Simulation summary

WIr2Al8 (space group Immm), (001) surface, 5.5 Å film; r²SCAN; WF 4.53 eV